Compound & Space group & Method & Mixing enthalpy with respect to R$\bar{3}$ KB$_2$BiO$_6$ and R$\bar{3}$ KB$_2$PO$_6$ [meV atom⁻¹] \\
\hline
K2B4BiPO12 & P-1 & r2SCAN & 24.41 \\